DFT results

1. Cu3CeCs2F12 [R-3m]: r²SCAN+U average Bader volume of Cs 37.8 Å3, average Bader volume of Ce 15.8 Å3, average Bader volume of Cu 9.0 Å3, average Bader volume of F 15.5 Å3
2. Sc2Ti2Sn2N [I4/mmm], 119Sn Mössbauer spectrum: r2SCAN Sn Mössbauer isomer shift with respect to CaSnO3 or SnO2 1.80 mm/s, Sn Mössbauer ΔEQ 0.18 mm/s, principal component of the electric field gradient at the tin site -2.23 ×10²¹ V/m², quadrupole asymmetry parameter for tin 0.09